Within DFT (PBEsol), orthorhombic Mg-Ir-Ga compound MgIrGa (Pnma) is found to have a magnetic moment of 0.00 μ_B/atom.

lithium-doped ZnTe with a dopant concentration of 10^15 cm⁻³, grown at 930 °C and anion share 1 was studied in r²SCAN (remark: in holes, at the solubility limit), where its log10 of the doping limit in cm⁻³ equals 20.45.

Within DFT (PBE), a (0001)-oriented surface of hexagonal Sr-Cu compound SrCu2 (P6/mmm) is found to have a surface energy σ of 0.82 J/m2.

orthorhombic BaCaSi (barium calcium silicide) (Pnma) was studied in DFT (PBE), where its mean atomic volume equals 33.1 Å³/atom.

orthorhombic tungsten dioxydibromide (Pmc2_1) was studied in r²SCAN+D4, where its crystal density equals 5.00 g/cm^3 and its energy relative to competing phases equals 14 meV per atom.

Within r²SCAN+rVV10, orthorhombic LiCuMgCl4 (lithium copper magnesium chloride) (Imma) is found to have a magnetic moment of 0.00 μ_B/atom.

Within Tsu-Esaki tunnelling with the PBEsol/HSE06 barrier and PBEsol band mass, WC on 2.3 nm HfO2 and 0.5 nm SiO2, cap plane with 1 Y, oxygen plane with 3 N is found to have a log₁₀ of the gate current density Jg of -5.33 A/cm².

MgCu2-type erbium dialuminide was studied in r2SCAN meta-GGA, where its E_form equals -0.58 eV/atom.